Simulation summary

According to r²SCAN+rVV10, CeCsS4Sn in No. 11 has a band centre from the valence band top (filled shells, Sn 5s) of -9.36 eV, an electrons per atom (filled shells, Sn 5p) of 2.0, an electrons per atom (filled shells, S 3p) of 4.7 and a band centre from the valence band top (filled shells, S 3p) of -2.89 eV.
According to r²SCAN+rVV10, β-CsI3Sn has a band centre from the valence band top (filled shells, I 5p) of -2.97 eV.
At the r²SCAN+U level, Cs2I6LiNp in No. 166 shows a band centre from the valence band top (filled shells, I 5p) of -1.76 eV.
At the r²SCAN+rVV10 level, AgI4NaSn in No. 74 shows a band centre from the valence band top (filled shells, I 5p) of -2.05 eV.
At the r²SCAN+rVV10 level, NbNiRb2S4 in No. 70 shows a band centre from the valence band top (filled shells, S 3p) of -3.02 eV.
At the r²SCAN+rVV10 level, K3NaTh2Te6 in C2/m shows a band centre from the valence band top (filled shells, Te 5s) of -9.85 eV, an electrons per atom (filled shells, Te 5p) of 4.8 and a band centre from the valence band top (filled shells, Te 5p) of -1.42 eV.
According to r²SCAN+rVV10, Cs2Ge3In6Te14 in No. 164 has a band centre from the valence band top (filled shells, Ge 4s) of -8.20 eV, an electrons per atom (filled shells, Ge 4p) of 2.3, an electrons per atom (filled shells, Te 5s) of 1.8, a band centre from the valence band top (filled shells, Te 5s) of -10.61 eV, an electrons per atom (filled shells, Te 5p) of 4.4 and a band centre from the valence band top (filled shells, Te 5p) of -2.04 eV.
According to r²SCAN+rVV10, Cl18Nb6RbY in No. 146 has a band centre from the valence band top (filled shells, Cl 3p) of -4.40 eV.